First-principles data

With BEEF-vdW, we obtain for Zr3Rh2NiGa3 in P-62m, no. 189 a calculated band gap of 0.0 eV.
With MS1, we obtain for IrPtAl2 in Fm-3m, no. 225 a calculated band gap of 0.0 eV.
With PBEsol, we obtain for Ge3SiO8 in R-3 a calculated band gap of 1.7 eV.
With SCAN+rVV10, we obtain for Cs2LiAlCl6 in Fm-3m, no. 225 (under 1 GPa) a calculated band gap of 4.8 eV.